Formula	Symmetry	System	Functional	Remark	Theoretical band gap [eV]	lab value
BSb	P-6m2	-	rev-vdW-DF2	doubtful: the gap is so narrow that the bands may be crossed or inverted	0.08	-
chalcopyrite CuGaSe<sub>2</sub>	-	-	B3LYP	-	1.36	band gap 1.68 eV (bulk)
ZrHfGe2Si2	C2	-0.75% uniaxial strain along [001]	PBEsol	-	0.00	-
CoNbS4	-	sheet	PW91	-	0.00	-